1. Mg4Zr2Ag3AuGa4 [Pm]: vdW-DF3-opt2 (remark: doubtful: it includes the strain energy of another functional's geometry) E$_{mix}$ (ref. Mg$_2$ZrAu$_2$Ga$_2$ and Mg$_2$ZrAg$_2$Ga$_2$, both R$\bar{3}$m) 0.944 meV/atom